Computed values

DFT-r2SCAN run on Y2CuGe3 (space group Fmmm) finished: interband contribution to ε_2 at 3 eV = 14, interband contribution to ε_2 at 5 eV = 9.3